Calculated properties

## amorphous SiO2 with 4.1 OH/nm², reaction O-H* + butanal → O-(butanal·H)*, 1.45 nm² supercell, gas pressure 10 Pa
transition-state theory on r²SCAN+rVV10 results
remark: this method missed its lab check on sticking probabilities; one patch of a glass that a learned potential made; the slab has a lower form
Arrhenius activation energy of the reaction from the adsorbed state (250 °C): 1.12 eV
log10 of the prefactor of the reaction from the adsorbed state in s⁻¹ (250 °C): 12.4
log10 of the rate constant of the reaction from the adsorbed state in s⁻¹ (250 °C): 1.5
log10 of the reverse rate constant in s⁻¹ (250 °C): 6.7
log10 of the forward rate per site in s⁻¹, ignoring the reverse reaction (250 °C): -1.6

## amorphous InGaZnO4 (cooled at 270 K/ps), O atom (bonded to 2 Ga and 1 Zn; to 2 Ga and 2 Zn without the defect; 2.62 Å from the defect) at an O vacancy holding one H (charge +1; as H on metal; the missing O was bonded to 1 In, 1 Ga and 1 Zn; nearest metals Ga at 1.8 Å, Zn at 1.9 Å, In at 2.2 Å, Zn at 3.2 Å and Ga at 3.2 Å)
HSE06 on r²SCAN geometries results
remark: such values missed their lab check; a learned potential made the glass
quadrupole coupling C_Q of ¹⁷O: 5.93 MHz